Computed values

PBEsol ΔSCF on r2SCAN+rVV10 geometries gives a C atom (bonded to 2 H, O and C; C-O 1.46 Å, C-C 1.50 Å) of intact adsorbed Si(OEt)4 on fluorinated m-HfO2(-111) at a coverage of 18.3 F atoms nm⁻² (0.76 nm⁻² coverage) (remark: its lab check passed, but had no case like this; the surface is metastable, as it has a lower form; a bond of the surface opens) a binding energy E_b of the carbon 1s level with respect to the vacuum level of the surface without adsorbates (calibrated to one measured line) of 292.80 eV.